Calculated properties

[r2SCAN on r2SCAN+rVV10 geometries] hexagonal La₂O₃(0001) hydroxylated to 10.0 OH groups/nm², Al atom (in AlCl; bonded to Cl, and to 3 O of the surface) of the adsorbed product of the step O-H* + O-AlMeCl* → (O)2AlCl* + CH4 (earlier: AlMe2Cl monomer binds at O-H and loses Me as CH4), θ = 0.83 nm⁻² (remark: one of several forms of this termination; the surface is metastable, as it has a lower form; the product may have lower forms): ground-state Bader charge of Al = 2.44 e
[r2SCAN] rhombohedral perovskite lanthanum aluminum oxide, Cu-for-Al substitution, charge -2, atom: Al with 6 O at 1.80 to 1.93 Å, 3.9 Å from the defect: ground-state Bader charge of Al = 2.52 e, Bader charge difference Δq of Al (defective minus pristine crystal) = 0.00 e
[r2SCAN] α-Al2O3 (R-3c), F on O's site next to Zn on Al's site, charge -2: net Bader charge of one aluminum atom located 1.9 Å from the centre of the defect = 2.51 e, net Bader charge of one aluminum atom located 2.1 Å from the centre of the defect = 2.50 e, net Bader charge of one aluminum atom located 2.4 Å from the centre of the defect = 2.37 e, net Bader charge of one oxygen atom located 2.5 Å from the centre of the defect = -1.65 e, mean Bader charge per atom for 2 O atoms lying 2.6 Å from the defect center = -1.62 e, net Bader charge of one oxygen atom located 2.7 Å from the centre of the defect = -1.68 e
[r2SCAN on r2SCAN+rVV10 geometries] F/AlN(0001) at θ = 0.75 F per surface Al, surface Al atom (bonded to 3 N, and to C of the adsorbate; 1.8 Å below the adsorbate-free surface's top heavy atom) beside intact adsorbed CO, θ = 1.00 nm⁻² (remark: the slab has an unscreened polarization field; a bond of the surface opens): ground-state Bader charge of Al = 2.40 e, Al Bader charge (core-hole state, incl. hole charge) = 2.66 e
[r2SCAN on r2SCAN+rVV10 geometries] hydroxylated α-cristobalite SiO₂(101) (single silanols, 4.9 OH/nm²), Al atom (bonded to 3 C, and to O of the surface) of intact adsorbed Al(iPr)3, θ = 0.61 nm⁻²: ground-state Bader charge of Al = 2.28 e, Al Bader charge (core-hole state, incl. hole charge) = 2.30 e, change in adsorbate Bader electron population from the ground state to the core-hole state (overestimates electron transfer) = 0.11
[r2SCAN] MgO (magnesia), Ga-for-Mg substitution complexed with an Al-for-Mg substitution, charge 0, atom: Al with 6 O at 1.93 to 2.00 Å, part of the defect: ground-state Bader charge of Al = 2.51 e
[r2SCAN] tetragonal MoSi₂ (moly disilicide) (I4/mmm, No. 139), decohesion at a (001) layer of aluminum atoms substituting for silicon, C11b structure, 2.44 Al per nm² or 1 per 4 primitive cells of the plane, neutral cell, cut between atomic planes 1.33 Å apart, with Si outermost on both sides, with Al in the crystal before cleaving: partial charge on aluminum from Bader analysis = 1.88 e, minimum Al-Si distance = 2.593 Å, elongation along the sheet normal = 0.05 Å